Calculations on Ag2 C1 S3 in #11 with BEEF-vdW (remark: doubtful) yield a hole mass (harmonic mean over directions) of 0.585 m_e.

With PBEsol+D3(BJ), we obtain for Cd1 F8 Hg3 in #6 (remark: doubtful) a hole mass (harmonic mean over directions) of 6.668 m_e.

Calculations on K2HfF4Cl2 in C2/m with DFT-PBEsol (remark: doubtful) yield a hole mass (harmonic mean over directions) of 8.261 m_e.

Calculations on Ca2 Hf1 N4 Zr1 in #10 with DFT (LDA) (remark: doubtful: the gap is so narrow that the bands may be inverted) yield a hole mass (harmonic mean over directions) of 0.382 m_e.